Simulation summary

* ordered In$_{0.5}$Al$_{0.5}$Sb (P3m1, trigonal), -1% uniaxial strain along [11-20]: PET-OMAD-S (machine-learned potential) minimum optical phonon frequency ω$_{min}$ at the Γ point (imaginary modes negative) 37.40 cm⁻¹
* cubic O$_3$SrTi (Pm$\bar{3}$m, cubic), +1.5% uniaxial strain along [111], other dimensions held: SevenNet-l3i5 (machine-learned potential) minimum optical phonon frequency ω$_{min}$ at the Γ point (imaginary modes negative) -163.3 cm⁻¹
* cubic BaO$_3$Ti, +1% uniaxial strain along [110], other dimensions held: PET-MAD-S 1.6 (machine-learned potential) minimum optical phonon frequency ω$_{min}$ at the Γ point (imaginary modes negative) -237.6 cm⁻¹
* In3Al3N4P2 (P3m1): PET-OMAD-S (machine-learned potential) minimum optical phonon frequency ω$_{min}$ at the Γ point (imaginary modes negative) 44.00 cm⁻¹